{"compound": "Ca2AgSbSe4", "space_group": "P2/m", "method": "r2SCAN+rVV10", "energy of formation [eV per atom]": -1.18}
{"compound": "Cs2RbTlI4", "space_group": "P2/m", "method": "r2SCAN+rVV10", "mean Bader basin volume (Cs) [Å³]": 41.8, "mean Bader basin volume (Rb) [Å³]": 30.4, "mean Bader basin volume (Tl) [Å³]": 35.9, "mean Bader basin volume (I) [Å³]": 60.7}
{"compound": "SrCuVO4(OH)", "space_group": "P212121", "method": "r2SCAN", "computed least direct gap [eV]": 1.45}
{"compound": "CsSbO2", "space_group": "C2/c", "method": "r2SCAN", "quadrupole coupling size (Sb) [MHz]": 494, "highest NQR line (Sb) [MHz]": 140, "field gradient Vzz (O) [×10²¹ V/m²]": 7.97, "field gradient's asymmetry (O)": 0.43, "quadrupole coupling size (O) [MHz]": 4.94, "highest NQR line (O) [MHz]": 1.43}
{"compound": "CoNi12Sb3", "space_group": "P4/mmm", "method": "r2SCAN", "site moments (Co) [μB]": 2.11}
{"compound": "SrCrF4", "space_group": "I4/mcm", "method": "r2SCAN+U shifted to the HSE06 gap", "onset of direct absorption at 1 per μm [eV]": 5.52, "computed onset above band gap [eV]": 1.17, "onset of direct absorption at 10 per μm [eV]": 9.19, "direct absorption at 589 nm [per μm]": 0.00, "efficiency of an ideal solar cell 0.5 μm thick by direct absorption [%]": 0.0}
{"compound": "NiAu2Te2", "space_group": "Ibam", "method": "r2SCAN", "net moment [μB per atom]": 0.00}
{"compound": "Sr2Pt3", "space_group": "Immm", "method": "r2SCAN", "states at the Fermi level [per eV per atom]": 0.32}
{"compound": "Cs3Na2NpCl9", "space_group": "P-3m1", "method": "r2SCAN+rVV10", "sizes of spin moments (with spin-orbit coupling, Np) [μB]": 2.71, "net spin moment (with spin-orbit coupling) [μB per formula unit]": 2.87}
{"compound": "K2CoPt2O6", "space_group": "C2/m", "method": "r2SCAN+U", "hole mass (along b) [m_e]": 6.5, "hole mass (at 8° from the normal to the bc plane) [m_e]": 7.6, "hole mass (at 8° from c) [m_e]": 21}
{"compound": "LaAuCd", "space_group": "P-62m", "method": "r2SCAN", "nearest neighbours (Au–Cd) [Å]": 2.87, "nearest neighbours (La–Au) [Å]": 3.17}
{"compound": "Li2CaGeCl6", "space_group": "C2/c", "method": "HSE06", "computed band gap [eV]": 5.18}
{"compound": "La3Ir2Pt2Si4", "space_group": "Immm", "method": "r2SCAN", "volume [Å³ per atom]": 19.9}
{"compound": "NaInTa(PO4)3", "space_group": "R3c", "method": "r2SCAN", "volume [Å³ per atom]": 13.7}
{"compound": "Ca2MgPd3Al4", "space_group": "P-4m2", "method": "r2SCAN", "permittivity at 633 nm (ε1)": -15, "permittivity at 633 nm (ε2)": 7.2}
{"compound": "ordered Zr3In0.5Al0.5", "space_group": "P4/mmm", "method": "r2SCAN", "interband ε2 (3 eV)": 15, "interband ε2 (5 eV)": 5.1}
{"compound": "ZnBeSe2", "space_group": "P3m1", "method": "HSE06", "computed least direct gap [eV]": 3.37, "computed band gap with spin-orbit coupling [eV]": 3.22, "computed least direct gap with spin-orbit coupling [eV]": 3.22}
{"compound": "Ca2PdPt4Si3", "space_group": "P-4m2", "method": "r2SCAN", "states at Fermi level with spin-orbit coupling [per eV per atom]": 0.55}
{"compound": "Sr5PbS6", "space_group": "C2/m", "method": "r2SCAN+rVV10", "electron mass (along [101]) [m_e]": 0.44, "electron mass (along b) [m_e]": 0.44, "electron mass (along [10−1]) [m_e]": 0.47}
{"compound": "Sr2TaMoO6", "space_group": "Fm-3m", "method": "r2SCAN+U", "mean electron mass [electron masses]": 0.62}
{"compound": "Ga2CrMoO6", "space_group": "C2/c", "method": "r2SCAN+U", "electron density of states mass [m_e]": 8.8, "effective density of conduction states at 300 K [per cm³]": 6.5e+20, "distance to the next conduction band of its spin [eV]": 0.05, "hole mass [m_e]": 9.0, "hole density of states mass [m_e]": 9.6, "effective density of valence states at 300 K [per cm³]": 7.5e+20}
{"compound": "NaAg2ICl6", "space_group": "P1", "method": "r2SCAN+rVV10", "energy of formation [eV per atom]": -0.78}
{"compound": "Y3Co8Ga", "space_group": "R3m", "method": "r2SCAN", "resistivity times mean free path along worst axis [×10⁻¹⁶ Ω m²]": 20.5, "spin polarisation of current [%]": 46}
{"compound": "C13H12N4O9S", "space_group": "P-1", "method": "r2SCAN+rVV10", "volume [Å³ per atom]": 9.5}
{"compound": "Cs2TlSn2Br7", "space_group": "I4/mmm", "method": "r2SCAN+rVV10", "hole mass (in the ab plane) [m_e]": 0.12}
{"compound": "Pt3RhTe8", "space_group": "R-3m", "method": "r2SCAN+rVV10", "mean Bader charge (Pt) [e]": -0.44, "mean Bader charge (Rh) [e]": -0.18, "mean Bader charge (Te) [e]": 0.19}
{"compound": "Rb3TlMn2Cl9", "space_group": "P-3m1", "method": "r2SCAN+U+rVV10", "energy of formation [eV per atom]": -1.76}
{"compound": "Fe10O11F9", "space_group": "Pm", "method": "r2SCAN+U", "net moment [μB per atom]": 0.03}
{"compound": "TiVO4", "space_group": "Cm", "method": "r2SCAN+U", "mean Bader basin volume (Ti) [Å³]": 6.9, "mean Bader basin volume (V) [Å³]": 7.0, "mean Bader basin volume (O) [Å³]": 13.4}
{"compound": "K2MgNpSe4", "space_group": "P2/m", "method": "r2SCAN+rVV10", "electron density of states mass [m_e]": 14, "effective density of conduction states at 300 K [per cm³]": 1.4e+21, "distance to the next conduction band of its spin [eV]": 0.03, "hole mass [m_e]": 2.0, "hole density of states mass [m_e]": 4.4, "effective density of valence states at 300 K [per cm³]": 2.4e+20}
{"compound": "BiSb", "space_group": "Imm2", "method": "r2SCAN+rVV10", "states at the Fermi level [per eV per atom]": 0.029}
{"compound": "ScVFe2", "space_group": "P4/mmm", "method": "r2SCAN", "log moment slope with log volume": 1.58, "hydrostatic bulk modulus [GPa]": 94.0}